Computed values

Crystal & Case & Functional & Remark & Vacancy-mediated migration barrier into an adjacent Nb vacancy [eV] & Vacancy-hop activation energy relative to Nb self-diffusion (migration barrier difference minus binding energy) [eV] \\
\hline
substitutional K on the Nb site in amorphous NbN & mean over sites & RPBE on r2SCAN geometries & not checked against measurements; a learned potential made the glass; only 1 site gave a value; sites were chosen for an easy hop of the host's atom & 0.46 & -1.68 \\